We ran r²SCAN on GdCu2 [Imma] and found that its net moment is 0.00 μB per atom.
When Hf$_4$MgN$_5$ [I4/m] is calculated with PBEsol, for its lowest face, the surface energy is 1.66 J/m² and the work function is 2.23 eV.
We ran HSE06 on Na2ReO3 [P21/m] and found that its calculated band gap is 2.83 eV.
When Ag$_5$Ba$_6$ [C2/m] is calculated with r²SCAN, the density is 5.25 g/cm³, the cohesive energy is 2.65 eV/atom and the states at Fermi level is 0.79 per eV per atom.
We ran r²SCAN on CoGe$_2$Sc$_3$ [Pnma] and found that its volume is 18.3 Å³ per atom.
When Ba$_{16}$Se$_{32}$SiTi$_7$ [Cm] is calculated with HSEsol, the net moment is 0.00 μB per atom.
We ran r²SCAN+U on Rb7Na4La4AuF24 [P1] (no spin) and found that its volume is 18.6 Å³ per atom.
When AlCuSe$_4$Si [I$\bar{4}$] is calculated with a search for surface states (r²SCAN), the calculated part of the gap that surface states fill is 0.00 eV, the calculated reach of filled surface states into the gap is 0.00 eV and the calculated reach of empty surface states into the gap is 0.00 eV.
We ran HSE06 on Ca$_7$Ge$_{16}$O$_{40}$Zn [P1] and found that its net moment is 0.00 μB per atom.
We ran HSE06 on Mg$_2$Na$_3$S$_6$Sb [C2/m] and found that its calculated least direct gap is 2.20 eV, its calculated band gap with spin-orbit coupling is 2.12 eV, its density is 2.98 g/cm³ and its energy above competing phases is -2 meV/atom.
When AlN$_2$Ti$_3$ MAX phase is calculated with r²SCAN, the net moment is 0.00 μB per atom.
We ran r²SCAN on a (1 $\bar{1}$ 2) slab of Hf$_3$O$_{12}$SnSr$_4$ [P$\bar{1}$] and found that its surface energy is 1.43 J/m².
When a neutral Cu vacancy in Cu3AsS4 [I-42m] is calculated with r²SCAN, the change of the net moment by a vacancy is 0.00 μB.
We ran r²SCAN on a (01$\bar{1}$5) slab of Hf$_4$N$_3$ [R$\bar{3}$m] and found that its work function is 2.83 eV.
When Bi$_6$LaO$_{36}$Y$_{17}$ [P1] is calculated with r²SCANh, the calculated band gap is 3.75 eV.
We ran r²SCAN, against HSE06's band edges on a silver interstitial (Ag$_{i}$) in Ba$_2$Bi$_2$O$_5$ [P2$_1$/c] and found that its defect's donor level, below the conduction-band bottom is 0.49 eV, its defect's deepest level, from the nearer band edge is 0.49 eV and its defect's acceptor level, above the valence-band top is 2.45 eV.
We ran DD-r²SCANH with spin-orbit coupling on ordered In$_{1.5}$Al$_{0.5}$O$_3$ [R$\bar{3}$] and found that its calculated band gap is 4.51 eV.
When a neutral oxygen vacancy (V$_{O}$) in ordered In$_{1.5}$Ga$_{0.5}$O$_3$ [R$\bar{3}$] is calculated with r²SCAN, the change of the net moment by a vacancy is 0.00 μB.
We ran r²SCAN+rVV10 on the (01-11) surface of 10H-SiC [P3m1] (remark: may be polar) and found that its surface energy is 3.61 J/m². Experiment gives SiC (hexagonal, P63mc) a mean surface energy of 3 J/m².
We ran r²SCAN+U on the (101) surface of anatase TiO2 [I41/amd] and found that its adsorption energy of H on an anion is 0.14 eV.
We ran r²SCAN on BiCd$_2$K$_3$O$_6$ [C2/m] and found that its net moment is 0.00 μB per atom.
When a (10$\bar{1}$2) slab of Ge$_3$Lu$_5$ [P6$_3$/mcm] is calculated with r²SCAN, the surface energy is 1.31 J/m².
We ran r²SCAN on a neutral manganese vacancy (V$_{Mn}$) in Ga$_4$Mn$_3$ [P4/mmm] (Mn-rich) and found that its defect formation energy is 0.37 eV.
When the (100) surface of Ni2Pt3 [P-1] is calculated with r²SCAN, the work function is 5.22 eV.
We ran r²SCAN+D4 on Mo2SeS3 [P3m1] and found that its volume is 18.8 Å³ per atom.
We ran r²SCAN+rVV10 on the (130) surface of Y4TeS2 [Cmcm] and found that its work function is 2.84 eV.
We ran r²SCAN+rVV10 on beta-plumbous oxide and found that its energy of formation is -1.27 eV per atom. Experimentally, it has a formation enthalpy of -218 kJ/mol (298 K, yellow form).
We ran r²SCAN on interstitial F in Zr2Ta2C3 [C2/m] and found that its binding energy of one added F atom is 2.58 eV, its volume that one added F atom takes up is 6.7 Å³ and its change of the cell's net moment with one F atom added is 0.00 μB.
We ran r²SCAN on CrNi$_{15}$Si$_{24}$ [P3m1] and found that its largest atomic moment is 2.06 μB, its magnetisation is 0.00 T, its size of the spin polarisation at Fermi level is 0.00 % and its lead of parallel spins over the best other order is -33 meV per magnetic atom.
We ran r²SCAN on B$_{36}$Sc$_{17}$Te [R$\bar{3}$m] and found that its bulk modulus is 190 GPa.
We ran G₀W₀@r²SCAN (with r²SCAN's spin-orbit coupling added) on AgVOF4 [P21/c] and found that its calculated least direct gap by G0W0 with spin-orbit coupling is 3.59 eV and its calculated excess of the least direct gap over the band gap by G0W0 with spin-orbit coupling is 0.00 eV.
When the (010) surface of V3AsO [Cmcm] is calculated with the study of adsorption in BEEF-vdW (on RPBE's structures), the spread of the adsorption energy of H over BEEF-vdW's ensemble is 0.06 eV.